When the (100) Br₄GdNa surface (P2/c) is calculated with r2SCAN+rVV10, the ionization energy is 7.74 eV. We ran r2SCAN+rVV10 on the (101) Al₂CTe surface (I-42d) and found that its ionization energy is 4.69 eV. When the (010) Ca₂NO₃P surface (Pnma) is calculated with r2SCAN+rVV10, the ionization energy is 5.46 eV. When the (10-14) B₂BaO₆Pb surface (R-3) is calculated with r²SCAN, the ionization energy is 6.04 eV. When the (10-10) surface of ZnGa2O4 (R-3) is calculated with r²SCAN, the ionization energy is 6.70 eV. We ran r2SCAN+U+rVV10 on the (10-10) Cl₉K₃Mo₂ surface (P6₃/m) and found that its ionization energy is 6.36 eV. We ran r²SCAN on the (001) AlNbO₄ surface (Pbcn) and found that its ionization energy is 7.96 eV. We ran r2SCAN+rVV10 on the (001) surface of Mg2HgCd2Se5 (I-4m2) and found that its ionization energy is 6.14 eV. We ran r²SCAN on the (001) GeN₂Sr₂ surface (P4₂/mbc) and found that its ionization energy is 2.80 eV. When the (0001) As₂O₈Sr₃ surface (R-3m) is calculated with r²SCAN, the ionization energy is 4.89 eV. When the (010) triclinic Ag₂Mo₂O₇ surface is calculated with r²SCAN, the ionization energy is 7.32 eV. We ran r²SCAN on the (100) surface of Sm3NS3 (Pnma) (remark: 4f levels left out) and found that its ionization energy is 5.17 eV.